Simulation summary

- HfMnFeIn [F-43m]: r2SCAN (remark: the magnetic order is undecided) total magnetic moment per atom 1.11 Bohr magnetons per atom
- Bi$_2$CdSe$_4$ [R$\bar{3}$m, rhombohedral]: r²SCAN+rVV10 total magnetic moment per atom 0.00 Bohr magnetons per atom
- (C$_4$H$_6$O$_2$)(Br$_2$) [P2$_1$/c, monoclinic]: r²SCAN+D4 total magnetic moment per atom 0.00 Bohr magnetons per atom
- Li$_5$NiSb$_2$ [P$\bar{6}$m2, hexagonal]: r2SCAN (remark: the magnetic order is undecided) total magnetic moment per atom 0.05 Bohr magnetons per atom
- RhGeS [P2$_1$/c, monoclinic]: r2SCAN total magnetic moment per atom 0.00 Bohr magnetons per atom
- ZrPtGe [F$\bar{4}$3m, cubic]: PBE total magnetic moment per atom 0.00 Bohr magnetons per atom
- MgRh2Se4 [Fd-3m]: r2SCAN total magnetic moment per atom 0.00 Bohr magnetons per atom
- CsCl-type HfPd: PBE total magnetic moment per atom 0.00 Bohr magnetons per atom
- La$_2$MgNiO$_6$ [C2/m, monoclinic]: r²SCAN+U total magnetic moment per atom 0.00 Bohr magnetons per atom
- La$_6$Ru$_3$I$_2$ [C2/m, monoclinic]: r2SCAN total magnetic moment per atom 0.00 Bohr magnetons per atom
- Sn$_5$O$_6$ [P2$_1$/c, monoclinic]: r²SCAN+rVV10 total magnetic moment per atom 0.00 Bohr magnetons per atom
- Ba$_3$Cu$_2$S$_2$F$_4$ [I4/mmm, tetragonal]: r2SCAN total magnetic moment per atom 0.00 Bohr magnetons per atom
- Hf$_9$Os$_4$Si [P6$_3$/mmc, hexagonal]: r2SCAN total magnetic moment per atom 0.00 Bohr magnetons per atom
- AgTaSiO$_5$ [C2/c, monoclinic]: PBE total magnetic moment per atom 0.00 Bohr magnetons per atom
- HgBr$_2$ [Cmc2$_1$, orthorhombic]: rev-vdW-DF2 total magnetic moment per atom 0.00 Bohr magnetons per atom
- Fe$_2$Sc$_3$B$_3$O$_{12}$ [Ia$\bar{3}$d, cubic]: r²SCAN+U total magnetic moment per atom 0.00 Bohr magnetons per atom
- ScNiP [P6$_3$/mmc, hexagonal]: LDA total magnetic moment per atom 0.00 Bohr magnetons per atom
- NiReCl$_6$ [Fdd2, orthorhombic]: r²SCAN+rVV10 total magnetic moment per atom 0.12 Bohr magnetons per atom
- Hf$_2$MnFe$_4$Pt [Fd$\bar{3}$m, cubic]: r2SCAN total magnetic moment per atom 1.53 Bohr magnetons per atom
- Y$_2$Mn$_3$Fe [C2/m, monoclinic]: PBE total magnetic moment per atom 0.57 Bohr magnetons per atom
- ZnMnO$_2$ [R$\bar{3}$m, rhombohedral]: r2SCAN total magnetic moment per atom 0.00 Bohr magnetons per atom
- DyPtSn [P$\bar{6}$2m, hexagonal]: PBE (remark: 4f moments left out) total magnetic moment per atom 0.00 Bohr magnetons per atom
- Fe$_2$(AsO$_4$)(PO$_4$) [P1, triclinic]: r²SCAN+U total magnetic moment per atom 0.00 Bohr magnetons per atom
- Ti$_3$Nb$_2$WAl$_2$ [R3m, rhombohedral]: r2SCAN total magnetic moment per atom 0.00 Bohr magnetons per atom
- Ta$_3$Re$_3$BeSi$_2$ [P$\bar{6}$2m, hexagonal]: r2SCAN total magnetic moment per atom 0.00 Bohr magnetons per atom
- CsGaS$_2$ [C2, monoclinic]: r2SCAN total magnetic moment per atom 0.00 Bohr magnetons per atom
- TlGdMg$_2$O$_5$ [Cmcm, orthorhombic]: r2SCAN total magnetic moment per atom 0.00 Bohr magnetons per atom
- CsCuMoSe4 [I-4]: r²SCAN+rVV10 total magnetic moment per atom 0.00 Bohr magnetons per atom
- RbCrCl2 [P4/mmm]: r²SCAN+U total magnetic moment per atom 0.00 Bohr magnetons per atom
- Rb$_2$Te$_3$ [Cmc2$_1$, orthorhombic]: r²SCAN+rVV10 total magnetic moment per atom 0.00 Bohr magnetons per atom
- beta-PtI$_2$: r²SCAN+rVV10 total magnetic moment per atom 0.00 Bohr magnetons per atom
- Ra$_4$TiSi$_3$O$_{12}$ [Pm, monoclinic]: HSE06 total magnetic moment per atom 0.00 Bohr magnetons per atom